Computed values

1. 5-layer stack of BN in Ab Bc Ab Ba Cb stacking, bottom-up stacking notation, uppercase anions: rev-vdW-DF2 (remark: not checked against measurements) mean electrostatic potential at layer 2's atoms minus layer 1's (from the bottom) 157.0 mV, mean electrostatic potential at layer 3's atoms minus layer 2's (from the bottom) -130.9 mV, mean electrostatic potential at layer 4's atoms minus layer 3's (from the bottom) -8.2 mV, mean electrostatic potential at layer 5's atoms minus layer 4's (from the bottom) -161.0 mV